{"formula": "In3GaSb2As2", "sg": "P3m1", "xc": "PET-MAD-S 1.6 (machine-learned potential)", "B0 [GPa]": 49}